Computed values

crystal & space group & theory & mean bond length between the Ge site and its 4 nearest neighbours [Å] \\
\hline
GeCdSn₂SbAs₃ & No. 8 & r2SCAN & 2.654 \\
Pt₃GeSi₂ & No. 8 & r2SCAN & 2.623 \\
MgCu2GeSe3Te & Cm & r2SCAN & 2.462 \\
Ge6S2Te3Se & Cm & PBEsol & 2.772 \\